DFT results

HSE06+D3(BJ) gives LiH4PCO3 in P21/c (-2.4% strain applied along the [010] axis) a CBM effective mass of 0.61 mₑ. HSE06+D3 predicts that POBr3 in Aem2 has a CBM effective mass of 1.76 mₑ. DFT (PBEsol) gives α-LiIO3 (+2% strain applied along the [0001] axis) a CBM effective mass of 0.76 mₑ. r2SCAN meta-GGA gives MgLi2SiTe4 in I-42m a CBM effective mass of 0.39 mₑ.